Calculated properties

1. Cd2 S1 Te1 (space group Cm): PBE D(E) averaged from about 0.2 eV below to about 0.2 eV above EF 0.181 states/eV per atom, mean Fermi velocity ⟨vF⟩ 4.980 10⁵ m/s
2. Pb2CGe (space group R3m), on the lattice of Sn2CGe: WC D(E) averaged from about 0.2 eV below to about 0.2 eV above EF 0.205 states/eV per atom, mean Fermi velocity ⟨vF⟩ 5.625 10⁵ m/s